crystal, functional, remark, result
P4/nmm ThOTe(001) on P-421m BaTe3(001), r²SCAN+rVV10 with HSE06 band edges, -, valence band discontinuity ΔEv (positive if higher in ThOTe) 0.97 eV; conduction band discontinuity ΔEc (positive if higher in ThOTe) 0.13 eV
SrSnO₃/KTa₀.₂₅Nb₀.₇₅O₃ interface grown on KTaO₃(001), a dielectric-dependent hybrid + SOC, this method failed a lab check: barrier for electrons, conduction band discontinuity ΔEc (positive if higher in KTa₀.₂₅Nb₀.₇₅O₃) -0.889 eV
Si₀.₀₆₂₅Ge₀.₉₃₇₅/Hg₀.₀₆₂₅Zn₀.₉₃₇₅S₀.₀₆₂₅Se₀.₉₃₇₅ interface grown on Ge(110), HSE06 + SOC, this method failed a lab check: barrier for electrons, conduction band discontinuity ΔEc (positive if higher in Hg₀.₀₆₂₅Zn₀.₉₃₇₅S₀.₀₆₂₅Se₀.₉₃₇₅) -0.011 eV
KTaO₃/LaAl₀.₇₅Lu₀.₂₅O₃ interface grown on SrTiO₃(001), a dielectric-dependent hybrid + SOC, -, valence band discontinuity ΔEv (positive if higher in KTaO₃) -0.442 eV; calculated band gap of KTaO₃ 3.854 eV; calculated band gap of LaAl₀.₇₅Lu₀.₂₅O₃ 6.045 eV
orthorhombic GeSe(100) with a cubic YSb(100) overlayer, r²SCAN+rVV10, this method failed a lab check: work of separation, W_sep 0.67 J/m^2
Cr3Ga on 6H-SiC(000-1), DFT-r2SCAN, -, γ_int 2.41 J/m^2
Pt₃Sn(111)/Si₂N₂O(110) interface, r²SCAN+rVV10, -, interfacial distance 2.27 Å
Pd(111)/Ta₂O₅(110) interface, r²SCAN+rVV10, this method failed a lab check: a work of adhesion's change between two substrates, W_sep 1.23 J/m^2; work of adhesion Wad (at most 2γ_metal) 1.23 J/m^2; Young contact angle θY 110 degrees
monolayer h-BN on VTe2, r²SCAN+rVV10 with HSE06 band edges, -, electron injection barrier 3.651 eV; hole injection barrier 1.969 eV
MoTeS on GaS, r²SCAN+rVV10 with HSE06 band edges, this method failed a lab check: barrier for holes, valence band discontinuity ΔEv (positive if higher in GaS) -0.601 eV
Nb/GaP(110) interface, r²SCAN with HSE06 band edges, this method failed a lab check: a barrier's change between two contacts on one III–V crystal; this method failed a lab check: a barrier's change between two nitrides or other such compounds on Si or Ge, electron injection barrier 1.27 eV; hole injection barrier 0.96 eV
Bi(0001)/polar orthorhombic hafnia-structured HfO₂(100) interface, r²SCAN+rVV10 with HSE06 band edges, -, electron injection barrier 2.01 eV
cubic ZnSe(100) with a tetragonal Ca₂ZnN₂(001) overlayer, r²SCAN+rVV10, -, W_sep 1.09 J/m^2; d_min (film–substrate) 1.93 Å; dipole potential step across the interface -2.52 eV
Fd-3m Si(111) on R-3m RbTmO2(10-14), r²SCAN+rVV10, -, d_min (film–substrate) 1.68 Å
"I-42d ZnSnP2(100) on I-42d ZnSiAs2(100), fit 3", r²SCAN+rVV10, not checked against measurements, valence band discontinuity ΔEv (positive if higher in ZnSnP₂) -0.16 eV; conduction band discontinuity ΔEc (positive if higher in ZnSnP₂) -0.20 eV
I4/mcm CuAl2(101) on P63/m Si3N4(10-10), r²SCAN+rVV10 with HSE06 band edges, this method failed a lab check: a barrier's change between two metals on one substrate, electron injection barrier 3.76 eV; hole injection barrier 2.03 eV
single-layer MoTe₂ with a trigonal La₂O₃(0001) overlayer, r²SCAN+rVV10, an idealized interface; this method failed its lab check, ion-clamped inverse interfacial capacitance Ci⁻¹ 7.3 m²/F; ΔEOT in the optical (ion-clamped) limit 2.5 Å
Sc₂Pt/Si(001) interface, r²SCAN with HSE06 band edges, this method failed its lab check, electron injection barrier 0.10 eV; hole injection barrier 1.02 eV
tetragonal InGaAs₂(100) [zincblende (110)]/tetragonal AlInAs₂(100) [zincblende (110)] heterointerface, r²SCAN+rVV10 with dielectric-dependent hybrid r²SCAN band edges, not checked against measurements, valence band discontinuity ΔEv (positive if higher in InGaAs₂) 0.34 eV; conduction band discontinuity ΔEc (positive if higher in InGaAs₂) -0.67 eV
BeCu on Ge(111), r²SCAN with HSE06 band edges, this method failed its lab check, electron injection barrier 0.65 eV; hole injection barrier 0.01 eV
monoclinic MgGeO₃(110)/monoclinic PrCuS₂(011) heterointerface, r²SCAN+rVV10 with HSE06 band edges, 4f levels left out, valence band discontinuity ΔEv (positive if higher in MgGeO₃) -3.19 eV; conduction band discontinuity ΔEc (positive if higher in MgGeO₃) -0.66 eV
orthorhombic BaNb₂O₆(010)/monoclinic Cu₂GeS₃(010) heterointerface, r²SCAN+rVV10 with HSE06 band edges, -, valence band discontinuity ΔEv (positive if higher in BaNb₂O₆) -3.38 eV; conduction band discontinuity ΔEc (positive if higher in BaNb₂O₆) -0.27 eV
Mo₃Si/GaN(101̄0) interface, r²SCAN with HSE06 band edges, this method failed its lab check, electron injection barrier 1.01 eV; hole injection barrier 2.15 eV
ferroelectric orthorhombic ZrO₂(100)/orthorhombic GeS(001) heterointerface, r²SCAN+rVV10 with HSE06 band edges, -, valence band discontinuity ΔEv (positive if higher in ZrO₂) -2.94 eV; conduction band discontinuity ΔEc (positive if higher in ZrO₂) 0.87 eV